Computed values

elementary step H<sub>2</sub>O<sub>2</sub>(ad) → OOH(ad) + H(ad) on acac-modified Ir(111) (ligand density 3.1 nm⁻²), 1.61 nm² cell, acac: acetylacetonate; harmonic transition-state theory on rev-vdW-DF2 (remark: this method missed its lab check on clean surfaces' barriers; the layer has a lower arrangement that the search missed; the search may have missed a lower arrangement of the layer; any barrier to entering the layer is left out); log₁₀ of the reaction probability per gas-surface collision at 300 °C, without blocking by the layer -3.7